Computed values

1. LiGaC (lithium gallium carbide) (F-43m, #216): PBEsol bulk modulus 129 GPa
2. Na2Ag3Br5 (sodium silver bromide) (C2/m, #12): r2SCAN static dielectric constant ε0 10